{"compound": "RuCo4NiGa2", "space_group": "R-3m", "method": "PBEsol+DMFT", "max. long-lived d moment (PM state) [Bohr magnetons]": 0.848, "largest instantaneous d-shell magnetic moment [Bohr magnetons]": 1.644, "ratio of the quasiparticle effective mass to the band mass": 2.426}
{"compound": "Ag2Cu4Al", "space_group": "R3m", "method": "EAM (force field)", "polycrystalline shear modulus in the Voigt-Reuss-Hill approximation [GPa]": 30.07, "modulus of elasticity (Hill average) [GPa]": 82.72, "elastic modulus C11 [GPa]": 156.9, "elastic modulus C12 [GPa]": 87.55, "elastic modulus C13 [GPa]": 82.27, "elastic modulus C33 [GPa]": 180.6}
{"compound": "Cu2CdSnO4", "space_group": "C2", "method": "rev-vdW-DF2", "R(589 nm) [%]": 24.67, "RI at 589 nm": 2.250, "imaginary refractive index (589 nm)": 1.177, "RI at 193 nm": 1.364, "imaginary refractive index (193 nm)": 1.071}
{"compound": "Cd3ZnS4", "space_group": "R-3m", "system": "at 8 GPa", "method": "PBEsol", "photon energy at which the absorption coefficient reaches 10 μm⁻¹ [eV]": 2.803, "R(589 nm) [%]": 31.27, "RI at 589 nm": 3.537, "imaginary refractive index (589 nm)": 0.044, "RI at 193 nm": 1.498, "imaginary refractive index (193 nm)": 2.258}